We ran r2SCAN+SOC on Hf₃SnH (#221) and found that its density of states N(E) averaged over approximately EF ± 0.2 eV is 0.784 states/eV per atom.